VC (Fm-3m), interstitial B, most stable site, B next to 4 C and 4 V, B taken from α-rhombohedral B
functional: RPBE on rescaled r2SCAN geometries
remark: not checked against measurements; run without spin, though r2SCAN would give the crystal moments
solution energy without ZPE correction: 1.57 eV